First-principles data

crystal & space group & method & result \\
\hline
monoclinic intermetallic EuIrGaSn & C2/m, no. 12 & LDA & density ρ 10.96 g/cm^3; DOS at the Fermi level 1.02 per eV per atom \\
orthorhombic KP$_{4}$N$_{7}$ & Pnma, no. 62 & r2SCAN & calculated smallest direct band-gap energy E$_{g}$,dir 4.52 eV \\